Computed values

With PBEsol, we obtain for the (110) surface of YTaIr2Sb2 (Pmn21) (12.0 Å film) an ionization energy of 3.83 eV.